Simulation summary

| crystal | symmetry | case | method | remark | γ_surf [J/m2] |
|---|---|---|---|---|---|
| monoclinic ordered AlP0.4As0.6 | C2 | (1 0 0) face, 4.4-Å-thick slab | DFT (r2SCAN) | - | 1.6 |
| tetragonal CaRuSn | P4/nmm | (1 0 0) face, 11.3-Å-thick slab | DFT (r2SCAN) | - | 1.2 |
| orthorhombic potassium difluorodioxoiodate (KIO2F2) | Pca21 | (1 0 0) face, 12.4-Å-thick slab | r2SCAN+D4 | - | 0.3 |
| Sc5BiTe4 | Immm | (010) surface, 8.8 Å film | hybrid DFT (HSE06) | doubtful: it includes the strain energy of another functional's geometry | 0.4 |
| trigonal AcMgO6Re | P312 | (11-20) face, 7.9-Å-thick slab | hybrid DFT (HSE06) | doubtful: it includes the strain energy of another functional's geometry | 0.9 |
| Ni2AuIn2 | P4/mbm | (100) surface, 6.9 Å film | DFT (r2SCAN) | - | 1.4 |
| tetragonal Ni2Sb2Y | P4/nmm | (1 0 0) face, 6.5-Å-thick slab | DFT (r2SCAN) | - | 0.8 |
| tetragonal BiPt2Y2 | P4/mbm | (1 0 0) face, 15.8-Å-thick slab | HSE03+SOC | doubtful: it includes the strain energy of another functional's geometry | 1.2 |
| orthorhombic Ga5Ge | Cmmm | (0 1 0) face, 17.9-Å-thick slab | HISS | doubtful: it includes the strain energy of another functional's geometry | 0.6 |
| tetragonal ordered GaP0.2As0.8 | I-4m2 | (1 0 0) face, 7.9-Å-thick slab | DFT (r2SCAN) | - | 0.7 |
| monoclinic GaIn6Sn2 | C2/m | (1 0 0) face, 12.4-Å-thick slab | mBEEF | doubtful: it includes the strain energy of another functional's geometry | 0.4 |
| cubic AlNi2Ta | Fm-3m | (1 1 0) face, 8.4-Å-thick slab | HSEsol+SOC | doubtful: it includes the strain energy of another functional's geometry | 2.4 |
| cubic MgPd2Zr | Fm-3m | (1 1 0) face, 9.2-Å-thick slab | mBEEF | - | 1.3 |
| tetragonal Fe2MgSc3 | P4/mmm | (1 0 1) face, 11.9-Å-thick slab | DFT (PBEsol) | - | 1.7 |
| tetragonal CoPtZr4 | I422 | (1 0 0) face, 6.5-Å-thick slab | DFT-LDA | doubtful: it includes the strain energy of another functional's geometry | 2.3 |
| tetragonal Al2SmZn2 | I4/mmm | (1 0 0) face, 8.3-Å-thick slab | DFT (PBEsol) | not the ground state | 1.3 |
| Sr2SnS3 | C2/c | (001) surface, 15.9 Å film | DFT (PBEsol) | - | 0.5 |
| monoclinic BrHORb2 | P21/m | (0 1 0) face, 4.4-Å-thick slab | PET-OMAD-S (machine-learned potential) | - | 0.2 |
| tetragonal Nb2Ni | I4/mcm | (1 0 1) face, 11.4-Å-thick slab | vdW-DF3-opt1 | doubtful: it includes the strain energy of another functional's geometry | 2.7 |
| Ba2AuCu | Amm2 | (010) surface, 6.8 Å film | DFT (PBEsol) | - | 0.6 |
| orthorhombic NSc2Zn | Cmcm | (0 0 1) face, 6.6-Å-thick slab | PET-OMat-S (machine-learned potential) | - | 1.2 |
| tetragonal PdRh2Ti3 | P4/mmm | (1 1 0) face, 8.2-Å-thick slab | DFT (PBEsol) | - | 2.1 |
| monoclinic As2Cs2In2O | C2/m | (0 1 0) face, 10.8-Å-thick slab | r2SCAN+rVV10+SOC | doubtful: it includes the strain energy of another functional's geometry | 0.6 |
| LaPdGaAl | R3m | (11-20) surface, 4.2 Å film | BLYP | doubtful: it includes the strain energy of another functional's geometry | 0.8 |
| PtNi4 | I4/m | (110) surface, 4.0 Å film | PBEsol+SOC | doubtful: it includes the strain energy of another functional's geometry | 2.6 |
| Cu8Se | I4/mmm | (100) surface, 15.6 Å film | DFT (r2SCAN) | - | 1.0 |
| orthorhombic Co2Pt | Pnma | (1 0 0) face, 7.7-Å-thick slab | MACE-MPA-0 (machine-learned potential) | - | 2.3 |
| tetragonal AgHfZr2 | P4/mmm | (1 1 0) face, 11.1-Å-thick slab | DFT-LDA | doubtful: it includes the strain energy of another functional's geometry | 2.1 |
| hexagonal NScSnTi | P63mc | (10-10) face, 13.7-Å-thick slab | hybrid DFT (HSE06) | doubtful: it includes the strain energy of another functional's geometry | 1.9 |
| AuAg3 | Cmcm | (001) surface, 4.7 Å film | BLYP | doubtful: it includes the strain energy of another functional's geometry | 0.5 |
| tetragonal HfO6TaV | P42nm | (1 0 0) face, 9.5-Å-thick slab | DFT (PBEsol) | - | 1.2 |
| Lu2Te3 | Fddd | (001) surface, 12.6 Å film | DFT (r2SCAN) | - | 0.4 |